## Mo3C2 (R-3m, no. 166)
r2SCAN results
magnetization M: 0.00 μ_B/atom

## TiPt2O6 (P42/mnm, no. 136)
r2SCAN+U results
average linear thermal expansion coefficient at 300 K from r2SCAN+U in the full quasi-harmonic approximation: 3.3 10⁻⁶/K
percentage of the positive CTE contribution offset by negative-Grüneisen modes at 300 K (r2SCAN+U): 10 %
phonon thermal conductivity over coefficient of linear thermal expansion (κph/α) at 300 K from r2SCAN+U: 9.20 MW/m